Computed values

At the r2SCAN meta-GGA level, the (0001) surface of InGaO3 (R-3) shows a valence band maximum below the vacuum level of 7.06 eV.
At the r²SCAN+rVV10 level, Bi$_{12}$Se$_{19}$ (R$\bar{3}$m) shows an atomic volume of 29.0 Å³/atom.
At the r²SCAN, for its lowest face level, ScZr3N4 (Pm-3m) shows a γ$_{s}$ of 1.54 J/m² and a Φ of 1.99 eV.
At the r2SCAN meta-GGA level, ErNiSn (P63mc) (remark: 4f moments left out) shows a total magnetic moment per atom of 0.00 μB/atom.
According to r²SCAN+rVV10, GeSr$_{3}$Te (Pnma) has a ΔE$_{f}$ of -1.07 eV/atom.
At the HSE06 hybrid DFT level, AsO$_{4}$Sb (P2$_{1}$/m) shows a total magnetic moment per atom of 0.00 μB/atom.
At the r2SCAN meta-GGA level, Y7H2O7F5 (P-1) shows a ΔE$_{f}$ of -3.72 eV/atom.
According to r²SCAN+rVV10, As$_{16}$Ga$_{2}$In$_{12}$LiMgMn (Fmm2) has a bulk modulus of 57 GPa.
At the r2SCAN meta-GGA level, Lu6Hf3N10 (C2/m) shows an atomic volume of 13.3 Å³/atom.
At the r2SCAN meta-GGA level, CdLi$_{2}$S$_{2}$SiTe$_{2}$ (C2) shows a total magnetic moment per atom of 0.00 μB/atom.
At the r2SCAN meta-GGA level, CoNbO$_{4}$ (P2/c) shows a modulus of elasticity in shear of 81 GPa and a Young's modulus E of 218 GPa.
At the r2SCAN meta-GGA level, the (11$\bar{2}$0) facet of MgS$_{5}$Zn$_{4}$ (P3m1) shows a valence band maximum below the vacuum level of 6.35 eV.
At the r2SCAN meta-GGA level, O$_{32}$Sc$_{8}$TlY$_{7}$ (Cm) shows a ΔE$_{f}$ of -2.99 eV/atom.
According to HSE06 hybrid DFT, P$_{15}$S$_{2}$ (P2$_{1}$/c) has a computed bandgap of 1.36 eV.
According to the study of a defect (r²SCAN, along one configuration coordinate), N$_\text{O}$ in Al$_{6}$Cu$_{7}$O$_{14}$Sc (R$\bar{3}$) has a defect emission linewidth (FWHM) at T = 300 K of 0.43 eV and a Huang–Rhys parameter S of the defect center of 5.3.
According to HISS, Br$_{6}$Ca$_{2}$Sn (R$\bar{3}$m) has a computed E$_{g}$ (HISS) of 3.29 eV and a computed HISS minimum direct gap minus fundamental gap of 0.23 eV.
According to r²SCAN+rVV10, CsF$_{2}$NbO$_{5}$W (P1) has a computed bandgap of 3.21 eV.
At the r2SCAN meta-GGA level, Al$_{2}$Cd$_{3}$O$_{12}$Si$_{3}$ garnet shows a total magnetic moment per atom of 0.00 μB/atom.
According to HSE06+D3, P$_{2}$S$_{27}$Ti$_{13}$ (P3) has a ρ of 3.44 g/cm³ and a ΔE vs. competing phases of 57 meV/atom.
According to r2SCAN meta-GGA, Ga$_{2}$Rh$_{3}$Sc (P$\bar{3}$m1) has a modulus of elasticity in shear of 80 GPa and a Young's modulus E of 210 GPa.
According to spin-polarised G₀W₀@r²SCAN (with PBEsol+U's spin-orbit coupling added), Cr$_{2}$O$_{5}$Te (P$\bar{1}$) (start: r²SCAN) has a G0W0 quasiparticle band gap including spin-orbit coupling (r2SCAN starting point) of 2.35 eV, a CBM exchange splitting Δ$_{ex}$ (G₀W₀/r²SCAN + SOC) of 0.00 eV and an energy of the lowest unoccupied d level above the conduction band minimum (G0W0 on r2SCAN, with SOC) of 0.00 eV.
According to r2SCAN meta-GGA, the (100) facet of Cd$_{3}$Sn (Pmmn) has a WF of 4.02 eV.
At the r2SCAN meta-GGA level, α-SrSiO3 (C2/c) shows a modulus of elasticity in shear of 44 GPa and a Young's modulus E of 113 GPa.
At the r²SCAN+rVV10 level, CsTaW3S8 (P-6m2) shows a total magnetic moment per atom of 0.00 μB/atom.